First-principles data

ωB97X-D3(BJ) gives gaseous InO2⁺ (singlet, cation of: indium dioxide) (remark: a ground state's spin is unsure) a Hirshfeld atomic charge of In of 1.23 e and a Hirshfeld charge per O atom of -0.12 e.

HSE06 on r2SCAN geometries predicts that an O atom (bonded to 2 Ga and 1 Zn; 2.80 Å from the defect) at an O vacancy (charge 0; the missing O was bonded to 1 In, 2 Ga and 1 Zn; nearest metals Zn at 1.5 Å, Ga at 1.7 Å, Ga at 2.3 Å, In at 2.4 Å and Ga at 3.7 Å) in amorphous InGaZnO4 of low density (5.53 g/cm³) (remark: such values missed their lab check; a learned potential made the glass) has an electric quadrupole coupling constant C_Q of the O-17 nucleus of 5.17 MHz.

r2SCAN+rVV10 gives HfBr4 adsorbed on amorphous Si3N4 with 4.3 NH2 and 4.3 NH per nm² (coverage 0.86 per nm², reacted: split into HfBr3 (on N) and Br (on Si), 1 Br-Hf bond opened) (remark: not checked against measurements; one small patch, and a learned potential made the glass; the surface is metastable, as it has a lower form; other products may be lower) an adsorption energy of the reacted state relative to the gas-phase molecule (negative if exothermic) of -2.29 eV.

ωB97M-V/C-PCM//B3LYP-D4 predicts that the aqueous wet-etch step in which HF breaks the Ge-H bond of Ge(GeH₃)₂F-H (a cluster model for germanium) (with 3 extra explicit water molecules and 1 M etchant, via an associative route) (remark: this method missed its lab check; ωB97M-V's barriers for Ge and SiGe are far above those from measured etch rates) has a Gibbs energy of activation at 25 °C taken as the largest increase from the reactants or any preceding minimum of 130.5 kJ mol⁻¹ and a log10 of the Eyring rate constant per bond (s⁻¹) at 25 °C and 1 M etchant of -10.1.